Compound & Symmetry & Method & Remark & Surface energy [J/m2] \\
\hline
GaBaLiP₂ (105) surface & I4̄m2, tetragonal & DFT (r2SCAN) & may be polar & 0.7 \\
BiPdLa (210) surface & F4̄3m, cubic & DFT (r2SCAN) & - & 1.0 \\